Computed values

V5Te8 (No. 12) by DFT (r2SCAN) -> calculated Eg 0.00 eV
In2Ga2P3As (No. 160) by r²SCAN+rVV10 (remark: doubtful: it includes the strain energy of another functional's geometry) -> formation enthalpy -0.39 eV atom⁻¹
β-CuCNS (No. 160), +1.6% uniaxial strain along [11-20] by WC -> calculated Eg 2.09 eV [experiment: CuCNS (β, R3m): optical gap 3.6 eV (p-type, absorption edge at 345 nm, diffuse reflectance)]
C5H4N2O2 (P21/m), at 2 GPa by HSE06+D3(BJ) -> calculated lowest direct bandgap 4.291 eV